First-principles data

formula; symmetry; functional; remark; top optical phonon [cm-1]
trigonal In3BN4; P3m1; GGA-PBE; without LO-TO splitting; 1146